First-principles data

crystal & space group & system & functional & remark & result \\
\hline
Cd3Zn2S5 & Cm & point defect V_Zn^{×} (site 2 of 2), pure-element reservoirs, 30-atom supercell & WC & doubtful: it includes the strain energy of another functional's geometry & E_f 4.18 eV \\
MgCu2TiO4 & C2/m & (010) slab, 7.6-Å-thick slab & DFT (PBE) & - & ⟨d_NN⟩ 1.869 Å; film thickness (nucleus to nucleus) 6.529 Å; separation of the closest pair of atoms 1.814 Å \\
Zr10Sn7 & P-31m & - & DFT-LDA & - & average DOS within approximately ±0.4 eV of the Fermi level 0.658 states/eV per atom \\
MgCdSSe & P3m1 & neutral Mg vacancy, 36-atom cell & DFT (PBE) & doubtful & net spin magnetic moment per cell 0.248 μB; largest on-site spin moment 0.034 μB \\
Mo2S2SeTe & P3m1 & point defect Mo_Te^{×}, 24-atom supercell & revTPSS & - & net spin magnetic moment per cell 1.999 μB; largest on-site spin moment 1.488 μB \\
MoRu & P-6m2 & (11-20) surface, 4.1 Å film & DFT (PBEsol) & - & average DOS within approximately ±0.2 eV of the Fermi level 1.326 states/eV per atom \\
TiGeO4 & Cmmm & (010) slab, 6.4-Å-thick slab & DFT-LDA & - & electron affinity (EA) 6.34 eV \\
NiAl (nickel monoaluminide) & R-3m & point defect Sn_Al, sublattice concentration 1/16 & DFT (PBEsol) & - & unit cell dimension a 2.724 Å; c-axis length 11.62 Å; average of the 12 shortest interatomic distances from the doping site 2.671 Å; ΔV_atom/V_atom 1.948 % \\